Computed values

According to r2SCAN, K2GeBr6 (P2_1/c, #14) has a shortest interatomic distance involving K of 3.351 angstrom.